Calculated properties

* vapor-phase ligand metathesis of Si(OCH<sub>3</sub>)<sub>4</sub> with BH<sub>3</sub> giving SiH(OCH<sub>3</sub>)<sub>3</sub> and BH<sub>2</sub>OCH<sub>3</sub>: transition-state theory with Eckart tunneling on r²SCAN-D4//ωB97X-D3(BJ) (remark: not checked against measurements; overstated, as the saddle lies below the reactants) log₁₀[k<sub>∞</sub>(100 °C)/(cm³ molec⁻¹ s⁻¹)] -14.5, log₁₀[k<sub>∞</sub>(200 °C)/(cm³ molec⁻¹ s⁻¹)] -14.3, log₁₀[k<sub>∞</sub>(300 °C)/(cm³ molec⁻¹ s⁻¹)] -14.2, log₁₀[k<sub>∞</sub>(400 °C)/(cm³ molec⁻¹ s⁻¹)] -14.1
* gas-phase addition of Si<sub>2</sub>H<sub>6</sub> to MoO<sub>2</sub>I<sub>2</sub> to form MoO(SiH<sub>3</sub>O)(SiH<sub>3</sub>)I<sub>2</sub>: transition-state theory with Eckart tunneling on CCSD(T)//ωB97X-D3(BJ) (remark: not checked against measurements; may be far slower at low pressure; its basis overbinds saddles with such heavy atoms, so the barrier is probably too low) log₁₀[k<sub>∞</sub>(100 °C)/(cm³ molec⁻¹ s⁻¹)] -33.8, log₁₀[k<sub>∞</sub>(200 °C)/(cm³ molec⁻¹ s⁻¹)] -29.8, log₁₀[k<sub>∞</sub>(300 °C)/(cm³ molec⁻¹ s⁻¹)] -27.2, log₁₀[k<sub>∞</sub>(400 °C)/(cm³ molec⁻¹ s⁻¹)] -25.3
* the gas-phase reaction HF + cyclo[NHSiH2NHSiH2] → NH2SiH2NHSiH2F, second reactant: a molecular model of a silazane ring of two Si; surface modeled: silicon nitride: transition-state theory with Eckart tunneling on PW6B95-D3(BJ)//ωB97X-D3(BJ) (remark: not checked against measurements; a structure keeps a stray imaginary mode) log₁₀[k<sub>∞</sub>(100 °C)/(cm³ molec⁻¹ s⁻¹)] -18.1, log₁₀[k<sub>∞</sub>(200 °C)/(cm³ molec⁻¹ s⁻¹)] -17.1, log₁₀[k<sub>∞</sub>(300 °C)/(cm³ molec⁻¹ s⁻¹)] -16.4, log₁₀[k<sub>∞</sub>(400 °C)/(cm³ molec⁻¹ s⁻¹)] -15.8
* the gas-phase reaction Ru(cymene) + Si(OH)(NH2)3 → RuH(OSi(NH2)3)(cymene), second reactant: a molecular model of a silanol on nitride; surface modeled: silicon nitride; cymene: p-cymene: transition-state theory with Eckart tunneling on PBE0-D3(BJ)//ωB97X-D3(BJ) (ωB97X-V for some structures) (remark: not checked against measurements; another of the model's groups binds in the highest saddle, which may lie too low; needs a change of spin, so may be far slower; overstated, as the saddle lies below the reactants) log10 of the singlet-channel high-pressure limiting rate coefficient in cm³ molecule⁻¹ s⁻¹ at 100 °C -9.6, log10 of the singlet-channel high-pressure limiting rate coefficient in cm³ molecule⁻¹ s⁻¹ at 200 °C -9.6, log10 of the singlet-channel high-pressure limiting rate coefficient in cm³ molecule⁻¹ s⁻¹ at 300 °C -10.5, log10 of the singlet-channel high-pressure limiting rate coefficient in cm³ molecule⁻¹ s⁻¹ at 400 °C -11.6
* vapor-phase ligand metathesis of MoBr<sub>4</sub> with AlH<sub>3</sub> giving MoHBr<sub>3</sub> and AlH<sub>2</sub>Br: transition-state theory with Eckart tunneling on ωB97M-V//ωB97X-D3(BJ) (remark: not checked against measurements; in ωB97M-V at 300 °C it's limited by collisions, so only an upper bound; part of the path wasn't followed, so the barrier may be higher; overstated, as the saddle lies below the reactants) log₁₀[k<sub>∞</sub>(100 °C)/(cm³ molec⁻¹ s⁻¹)] -9.4, log₁₀[k<sub>∞</sub>(200 °C)/(cm³ molec⁻¹ s⁻¹)] -9.3, log₁₀[k<sub>∞</sub>(300 °C)/(cm³ molec⁻¹ s⁻¹)] -9.3, log₁₀[k<sub>∞</sub>(400 °C)/(cm³ molec⁻¹ s⁻¹)] -9.3
* the gas-phase oxidative addition RhCl(CO) + CH4 → RhH(CH3)Cl(CO): transition-state theory with Eckart tunneling on PBE0-D3(BJ)//ωB97X-D3(BJ) (remark: the same calculation in ωB97M-V missed its lab check on rates; needs a change of spin, so may be far slower; may be far slower at low pressure) log10 of the singlet-channel high-pressure limiting rate coefficient in cm³ molecule⁻¹ s⁻¹ at 100 °C -12.8, log10 of the singlet-channel high-pressure limiting rate coefficient in cm³ molecule⁻¹ s⁻¹ at 200 °C -12.7, log10 of the singlet-channel high-pressure limiting rate coefficient in cm³ molecule⁻¹ s⁻¹ at 300 °C -12.5, log10 of the singlet-channel high-pressure limiting rate coefficient in cm³ molecule⁻¹ s⁻¹ at 400 °C -12.4
* formation of NbF<sub>4</sub> and CH<sub>3</sub>F from NbF<sub>5</sub> and CH<sub>3</sub> via gas-phase abstraction: transition-state theory with Eckart tunneling on PW6B95-D3(BJ)//ωB97X-D3(BJ) (remark: not checked against measurements) log₁₀[k<sub>∞</sub>(100 °C)/(cm³ molec⁻¹ s⁻¹)] -23.7, log₁₀[k<sub>∞</sub>(200 °C)/(cm³ molec⁻¹ s⁻¹)] -21.4, log₁₀[k<sub>∞</sub>(300 °C)/(cm³ molec⁻¹ s⁻¹)] -19.8, log₁₀[k<sub>∞</sub>(400 °C)/(cm³ molec⁻¹ s⁻¹)] -18.7
* the gas-phase addition WOF4 + SiH4 → W(SiH3)(OH)F4: transition-state theory with Eckart tunneling on PW6B95-D3(BJ)//ωB97X-D3(BJ) (remark: not checked against measurements; may be far slower at low pressure) log₁₀[k<sub>∞</sub>(100 °C)/(cm³ molec⁻¹ s⁻¹)] -41.2, log₁₀[k<sub>∞</sub>(200 °C)/(cm³ molec⁻¹ s⁻¹)] -35.3, log₁₀[k<sub>∞</sub>(300 °C)/(cm³ molec⁻¹ s⁻¹)] -31.4, log₁₀[k<sub>∞</sub>(400 °C)/(cm³ molec⁻¹ s⁻¹)] -28.5